Simulation summary

We ran RPBE on the Σ5 (210) symmetric tilt grain boundary about the [001] axis in L12 Al3Sc, with Si substituting for Sc (solute concentration per unit boundary area: 0.89 nm⁻²) (remark: not checked against measurements) and found that its segregation energy at the most favorable site relative to the corresponding bulk Al3Sc site, negative if segregating is -1.05 eV.